Computed values

1. NaSb3O4Cl2 (Amm2, No. 38): Boltzmann equation in r2SCAN+rVV10 share of the lattice thermal conductivity that is tunnelling between modes at 300 K by the Boltzmann equation in r2SCAN 10.83 %, ratio of the best direction's lattice thermal conductivity to the worst's at 300 K by the Boltzmann equation in r2SCAN 3.36, lattice thermal conductivity in its worst direction at 300 K by the Boltzmann equation in r2SCAN 1.23 W/(m K), mean width of the phonons, as a share of their frequency, at 300 K by the Boltzmann equation in r2SCAN 4.18 %, mean lattice thermal conductivity at 300 K by the Boltzmann equation in r2SCAN 3.05 W/(m K)